Simulation summary

compound & symmetry & case & method & remark & result \\
\hline
Zn7Ni & Fm-3m & (111) biaxial strain, ε = -2.4% & PET-OMAD-S (machine-learned potential) & - & strain energy Es 7.285 meV atom⁻¹; mean biaxial stress (tension positive) -4.128 GPa \\
paramontroseite VO2 & Pnma & (010) biaxial strain, ε = -1.6% & MACE-MPA-0 (machine-learned potential) & doubtful: it relaxed to a cell whose proportions differ from the given one's by over 8% & strain energy Es 3.814 meV atom⁻¹; mean biaxial stress (tension positive) -3.380 GPa \\
AgAuGa2Se4 & I-4 & +2.25% uniaxial strain along [100] & r2SCAN meta-GGA & doubtful: this method may have relaxed the cell to another structure than the given one & strain energy Es 1.016 meV atom⁻¹; σ (uniaxial, tension positive) 0.553 GPa \\
C6Br6 & P21/c & (100) biaxial strain, ε = -1.5% & CHGNet 0.3.0+D3(BJ) (machine-learned potential) & doubtful: it relaxed to a cell whose proportions differ from the given one's by over 8% & strain energy Es 0.385 meV atom⁻¹; mean biaxial stress (tension positive) -0.210 GPa \\